At the r2SCAN+rVV10 level, the reaction Si-H* + SiMe3(NMe2) → Si-SiMe3* + HNMe2 (SiMe3(NMe2) = (dimethylamino)trimethylsilane) on Si-H-terminated α-cristobalite SiO2(101) (4.9 groups/nm²) (lateral cell area: 1.63 nm²) shows a H–N separation at the saddle point for the bond that forms of 1.03 Å, a Si-Si separation at the saddle point (bond formed in the reaction) of 3.11 Å, a Si–H separation at the saddle point for the bond that breaks of 2.42 Å and a lower bound on the imaginary frequency of the transition state of 40 cm-1.